Simulation summary

GeSnSr2Zn2 (P-6m2) was studied in DFT (PBEsol), where its elastic constant C33 equals 52.02 GPa, its elastic constant C44 equals 31.81 GPa, its Poisson's ratio (Hill average) equals 0.210, its longitudinal speed of sound in a polycrystal equals 4.092 km/s, its transverse speed of sound in a polycrystal equals 2.480 km/s and its elastic Debye temperature equals 277.0 K.
Within DFT (LDA), alpha-silver gallium oxide is found to have an elastic constant C33 of 479.3 GPa, an elastic constant C44 of 18.34 GPa and a Poisson's ratio (Hill average) of 0.357.
NNa3O3Se (R3c) was studied in DFT (PBEsol), where its elastic constant C33 equals 78.60 GPa, its elastic constant C44 equals 27.27 GPa, its Poisson's ratio (Hill average) equals 0.319, its longitudinal speed of sound in a polycrystal equals 4.233 km/s, its transverse speed of sound in a polycrystal equals 2.185 km/s and its elastic Debye temperature equals 299.8 K.
H2O3Zn2 (P-3m1) was studied in BEEF-vdW, where its elastic constant C33 equals 28.77 GPa, its elastic constant C44 equals 10.18 GPa and its Poisson's ratio (Hill average) equals 0.287.